Simulation summary

r2SCAN+rVV10 gives InSb2Se4Cl (space group C2/m, #12) a static permittivity of 59.0.
r2SCAN+rVV10 gives Li4C3 (space group C2/m, #12) a bulk modulus of 64 GPa.
DFT (r2SCAN) gives a (101)-oriented surface of MoReSi2 (space group P21, #4) a work function of 4.93 eV.
r2SCAN+rVV10 predicts that Bi2SnTe4 (space group R-3m, #166) has a shear modulus of 21 GPa and a Young's modulus of 51 GPa.
r2SCAN+rVV10 gives Ba3ZnTe2S3 (space group P63/m, #176) a net moment of 0.00 μB per atom.
r2SCAN+rVV10 gives Cs2BeGeTe4 (space group Cc, #9) a volume of 37.1 Å³ per atom.
DFT (r2SCAN) gives LiAgGa2Se4 (space group I-4, #82) a net moment of 0.00 μB per atom.
In the lab, Ge2Sb2Te5 (P-3m1) shows a formation enthalpy of -96.16 kJ/mol (layered tetradymite-like, 298 K, silver-saturated, extrapolated from 455-505 K, EMF of galvanic cells). r2SCAN+D4 predicts that hexagonal Ge2Sb2Te5 (space group P-3m1, #164) has an energy of formation of -0.07 eV per atom.